Simulation summary

Calculations on Ti<sub>3</sub>Pd<sub>4</sub> (space group No. 139) with PET-OMat-S (machine-learned potential) (remark: doubtful: the cell is unstable against strain in DFT) yield an elastic constant C44 of 68.46 GPa and a Poisson's ratio (Hill average) of 0.356.